* CuLi₄H₃ (#166): r²SCAN, for the best-conducting or the mean polarisation photon energy at which transitions between bands give an ε2 of 1 for the best-conducting or the mean polarisation 0.65 eV, energy of the lowest plasmon for the best-conducting or the mean polarisation 2.42 eV